Calculations on the gas-phase dissociative ionization e⁻ + MoCl4(NH2) → MoCl4⁺ + NH2 + 2 e⁻ with ωB97M-V//ωB97X-D3(BJ) (remark: not checked against measurements) yield a thermochemical threshold E_th(0 K) of 11.01 eV.
With r2SCAN+rVV10, we obtain for one Au atom on an ideal, vacancy-free hexagonal bilayer SiO2 film (free-standing) (at the highest point of the minimum-energy path through the sheet) a perpendicular distance from the mid-plane of the sheet of 2.36 Å, a Bader charge on the Au atom of -0.02 e, a Hirshfeld spin moment of Au of 0.61 Bohr magnetons, a net magnetic moment (spin) of 1 Bohr magnetons, a nearest-neighbour Au–O distance of 2.74 Å and a nearest-neighbour Au–Si distance of 3.15 Å.
Calculations on missing O atom with F added, near the boundary of amorphous Al2O3 on amorphous In3GaZn2O8 (2.6 Å deep in a-In3GaZn2O8, measured from interface 1) with r²SCAN (remark: one site in one model; the defect moves or rebonds away from this site; a lower structure may be missing; not checked against measurements) yield a binding energy versus interstitial F 5.9 Å into amorphous In3GaZn2O8, positive if bound, p-type limit with E_F at the a-In3GaZn2O8 VBM of 1.57 eV, an E_b(F) referenced to F interstitial 5.9 Å inside a-In3GaZn2O8, bound > 0, E_F = midgap of a-In3GaZn2O8 of 1.57 eV and a binding energy versus interstitial F 5.9 Å into amorphous In3GaZn2O8, positive if bound, n-type limit with E_F at the a-In3GaZn2O8 CBM of 1.57 eV.
Calculations on a surface Si atom (bonded to 3 O, and to C of the adsorbate; 1.2 Å below the adsorbate-free surface's top heavy atom) beside reacted C2H4 (inserted into a surface Si-O bond) on dried amorphous SiO2, with strained, exposed Si and 1.4 free OH per nm² (coverage 0.69 per nm²) with r2SCAN+rVV10 (remark: one small patch, and a learned potential made the glass; the surface is metastable, as it has a lower form; other products may be lower) yield a d_min(Si–O) of 1.64 Å, a longest Si–O bond length of 1.67 Å and a d(Si–C_ads) of 1.85 Å.
With dielectric-dependent range-separated hybrid r2SCAN, we obtain for Hf vacancy (V_Hf) in an unsupported 1T-HfSe2 monolayer (remark: the same atoms are lower as another defect; no stable state was found at the charge between them; a charge is only barely stable; such values missed their lab check) a (2+/0) thermodynamic transition level above the valence band edge of 0.08 eV, a (2+/0) thermodynamic transition level below the conduction band edge of 1.97 eV and a (+2/0) charge transition level relative to the vacuum level of -6.41 eV.
With r2SCAN+rVV10, we obtain for the band of the rock of SH2 bonded to Zn (mixed with the bend of SH bonded to Zn; the lower in wavenumber of 2 such; 3 modes per cell) on H2S-covered zinc-blende ZnS(110) (one molecule per topmost Zn, degree of dissociation into SH and H equal to 1/3) (cell area 1.2 nm²) a lowest harmonic normal-mode frequency within the band of 593 cm⁻¹ and a harmonic frequency ω of the band's highest-frequency mode of 614 cm⁻¹.
Calculations on a Si-on-Mo antisite in Mo5Si3 (I4/mcm) (Mo 4b site) with PBEsol + defect scattering theory (remark: not checked against measurements) yield a direction-averaged residual resistivity per atomic percent in the dilute limit of 24.6 μΩ cm per at.%.
Calculations on an isolated Ar⁰–Sr⁰ atom pair (lowest potential curve found, separated-atom asymptote set to zero) with scalar-relativistic r2SCAN (remark: not checked against measurements) yield an interatomic potential at 0.25 Å of 7539.6 eV, an interatomic potential at 0.3 Å of 4934.1 eV, an interatomic potential at 0.35 Å of 3427.2 eV, an interatomic potential at 0.4 Å of 2470.3 eV, an interatomic potential at 0.45 Å of 1763.5 eV and an interatomic potential at 0.5 Å of 1284.3 eV.
With LDA on r2SCAN+rVV10 geometries, we obtain for a shorted capacitor of tetragonal (P4mm) BaTiO3 (001) between VN(001) electrodes (17 cation planes thick, ending in BaO, rock-salt VN strained to fit the film, abrupt single-domain model) (remark: the same calculation in r2SCAN+rVV10 missed its lab check; carriers spilled into the film in r2SCAN+rVV10, so barriers and fields reflect a pinned band edge, not the interface; includes any change in the interface's bonding) a switching-induced shift of the electron injection barrier (P away from minus toward the electrode) of -0.49 eV.
Calculations on gaseous ZrHF2 (name: difluorohydridozirconium) with B2GP-PLYP-D3(BJ)//ωB97X-D3(BJ) (remark: not checked against measurements) yield a first vertical ionization energy of 8.09 eV, an adiabatic IE of 7.74 eV, a vertical first electron affinity of 0.77 eV, an EA_adiab of 0.81 eV and a vertical electron detachment energy of the anion of 0.86 eV.
Calculations on Ca- and Mo-codoped o-ZrO2 (Pca2₁), Ca at 3.12% and Mo at 3.12% of the cation sublattice (fully relaxed, one Zr30CaMoO64 SQS, uniform switching through the tetragonal P4_2/nmc structure) with r²SCAN (remark: the same calculation in r2SCAN+rVV10 missed its lab check; real films switch at far lower fields) yield an intrinsic E_c from the steepest slope of the path (forward) of 7.3 MV/cm and an intrinsic coercive field for backward switching, from the steepest slope of the energy path of 6.8 MV/cm.
Calculations on the reaction H2S(g) → S(surface) + H2(g) on S adsorbed on clean Ir(111), coverage 11.8 nm⁻² (0.76 nm² surface cell) with RPBE//r2SCAN+rVV10 (remark: r2SCAN+rVV10 missed its lab check; a rebuilt layer, which a real surface needn't reach) yield a mean reaction energy between zero coverage and this coverage of -0.45 eV.